Simulation summary

We ran r²SCAN on UPt2Si2 in P4/nmm and found that its shortest Pt–Si bond length is 2.39 Å and its shortest U–Si bond length is 3.19 Å.
When KNaGeF6 in Pnma is calculated with r²SCAN, the shortest Ge–F bond length is 1.79 Å, the shortest Na–F bond length is 2.30 Å and the shortest K–F bond length is 2.63 Å.
When CH4AgClN2S in Pbca is calculated with r²SCAN+rVV10, the shortest N–H bond length is 1.01 Å, the shortest C–N bond length is 1.32 Å, the shortest C–S bond length is 1.73 Å, the shortest H–Cl bond length is 2.30 Å and the shortest Ag–S bond length is 2.50 Å.
When C16H20N2OS in P-1 is calculated with r²SCAN+rVV10, the shortest H–N bond length is 1.05 Å, the shortest C–H bond length is 1.08 Å, the shortest C–O bond length is 1.25 Å, the shortest C–N bond length is 1.31 Å, the d_NN(C–C) is 1.37 Å and the shortest C–S bond length is 1.74 Å.
When Rb2PuO2Cl4 in C2/m is calculated with r²SCAN+rVV10, the shortest Pu–O bond length is 1.74 Å, the shortest Pu–Cl bond length is 2.66 Å and the shortest Rb–O bond length is 3.28 Å.
We ran r²SCAN on V3MnRh6 in P21/m and found that its shortest V–Rh bond length is 2.57 Å, its shortest Mn–Rh bond length is 2.63 Å and its d_NN(Rh–Rh) is 2.64 Å.
When TlAlP4O12 in C2/m is calculated with r²SCAN, the shortest P–O bond length is 1.47 Å, the shortest Al–O bond length is 1.86 Å and the shortest Tl–O bond length is 2.81 Å.
When La3Zn11 in Immm is calculated with r²SCAN, the d_NN(Zn–Zn) is 2.52 Å and the shortest La–Zn bond length is 3.10 Å.
We ran r²SCAN+rVV10 on SrEuH2I2 in P4mm and found that its shortest Eu–H bond length is 2.47 Å, its shortest Sr–H bond length is 2.50 Å, its shortest Eu–I bond length is 3.34 Å and its shortest Sr–I bond length is 3.37 Å.
We ran r²SCAN+rVV10 on Y5Te3 in P63/mcm and found that its shortest Y–Te bond length is 3.05 Å and its d_NN(Y–Y) is 3.06 Å.
We ran r²SCAN+rVV10 on Rb6Cl5F in C2/m and found that its shortest Rb–F bond length is 2.96 Å and its shortest Rb–Cl bond length is 3.19 Å.
We ran r²SCAN+rVV10 on FrAmSe4 in P4/nbm and found that its d_NN(Se–Se) is 2.39 Å, its shortest Am–Se bond length is 3.03 Å and its shortest Fr–Se bond length is 3.75 Å.
When Ba2PuO5 in C2/c is calculated with r²SCAN+U, the shortest Pu–O bond length is 1.96 Å and the shortest Ba–O bond length is 2.61 Å.
When La5Bi4Te in Immm is calculated with r²SCAN+rVV10, the shortest La–Bi bond length is 3.27 Å and the shortest La–Te bond length is 3.30 Å.
We ran r²SCAN on Sr2Ni2Ag in Immm and found that its d_NN(Ni–Ni) is 2.43 Å, its shortest Ni–Ag bond length is 2.69 Å and its shortest Sr–Ni bond length is 3.12 Å.
We ran r²SCAN on LaCuPuS4 in P-1 and found that its shortest Cu–S bond length is 2.22 Å, its d_NN(S–S) is 2.27 Å, its shortest Pu–S bond length is 2.77 Å and its shortest La–S bond length is 2.83 Å.